DFT results

Task: estimate the r2SCAN+rVV10 result for the reaction Hf-O + HBr → Hf-Br + H-O of one molecule with one Hf-O bond in amorphous Hf2Si2O5N2 (at one 2.09 Å bond picked as typical, with the attacked Hf bonded to 5 O and 2 N, and the leaving O to 3 Hf at angles of 99° and 132° to the bond) (remark: a learned potential made the glass; other bonds change too; the molecule splits at another bond first; the attacked bond doesn't fully break).
Answer: reaction-energy zero-point correction ΔZPE (free gas and pristine glass as reference) 0.16 eV

Task: estimate the r2SCAN+rVV10 result for the etch step *Mg + *OH + HCl(g) + H2O(g) → *Mg-Cl + H2O(g) + H2O(g) (HCl turning OH into H2O, with H2O as the proton's relay) on hydroxylated MgO(111) (13.1 bridging OH nm⁻²) (cell area 0.91 nm²).
Answer: zero-point contribution to ΔE_rxn from separated reactants to separated products 0.05 eV